Calculated properties

HfCuZn(11$\bar{2}$0) surface (P$\bar{6}$m2, No. 187), film 10.7 angstroms in thickness | HSE (remark: doubtful: it includes the strain energy of another functional's geometry) | surface energy 1.77 J m-2